Calculations on an O atom (bonded to 1 In, 1 Ga and 2 Zn; 3.24 Å from the defect) at an O vacancy (charge 0; the missing O was bonded to 1 Ga and 2 Zn; nearest metals Ga at 1.5 Å, Zn at 1.7 Å, Zn at 2.8 Å, In at 3.1 Å and Ga at 3.6 Å) in low-density a-InGaZnO₄ (ρ = 4.75 g/cm³) with r2SCAN meta-GGA (remark: not checked against measurements; a learned potential made the glass; with the core hole its sign may differ) yield an initial-state contribution to the O 1s binding energy shift from the average over O atoms in the defect-free film of 0.53 eV and a defect-induced initial-state shift in the O 1s binding energy of the same atom of -0.22 eV.